Computed values

At the HSE06 hybrid DFT level, the (001) surface of rock-salt KBr (Fm-3m) (13.1 Å film) shows a spectral absorptance of the suspended film at a wavelength of 589 nm of 0.000 % and a spectral absorptance of the suspended film at a wavelength of 193 nm of 2.695 %.